Computed values

Within r²SCAN, melt-quenched amorphous Al2O3–SrO–P2O5 (38.7 mol% Al2O3, 54 mol% SrO, 7.3 mol% P2O5) (remark: a learned potential made the glass) is found to have a static dielectric constant of 9.051.